With GGA-PBE, we obtain for PdSeO3 (P21/m) a magnetic moment of 0.00 μB per atom.
With r2SCAN+rVV10, we obtain for SrPdTl2 (Cmcm) a magnetic moment of 0.00 μB per atom.
Calculations on KCuSb2Se4 (Cmcm) with r2SCAN+rVV10 yield a magnetic moment of 0.00 μB per atom.
With r²SCAN, we obtain for LiMnVO4 (#63) a magnetic moment of 0.00 μB per atom.
Calculations on FrLiMg2Bi2 (#164) with r²SCAN yield a magnetic moment of 0.00 μB per atom.
With r²SCAN, we obtain for NaCuFe2S4 (Pmn21) a magnetic moment of 0.00 μB per atom.
With r2SCAN+rVV10, we obtain for Ba2CuPdO4 (#38) a magnetic moment of 0.00 μB per atom.
Calculations on Tl2Au2P2Se6 (C2/m) with r2SCAN+rVV10 yield a magnetic moment of 0.00 μB per atom.
Calculations on BaFeAlSe4 (P1) with r2SCAN+rVV10 yield a magnetic moment of 0.00 μB per atom.
Calculations on PtPbBi (#198) with r²SCAN yield a magnetic moment of 0.00 μB per atom.
Calculations on rhombohedral perovskite LaCuO3 with GGA-PBE yield a magnetic moment of 0.00 μB per atom.
With r2SCAN+U, we obtain for LiFe2OF5 (I41md) a magnetic moment of 0.00 μB per atom.
Calculations on La2MgSi2 (P4/mbm) with GGA-PBE yield a magnetic moment of 0.00 μB per atom.
With GGA-PBE, we obtain for Eu2H2Se (#164) a magnetic moment of 2.80 μB per atom.
Calculations on Zr3Co4Sn3 (#44) with r2SCAN+rVV10 yield a magnetic moment of 0.00 μB per atom.
Calculations on lanthanum carbonate fluoride (#189) with PBE0 yield a magnetic moment of 0.00 μB per atom.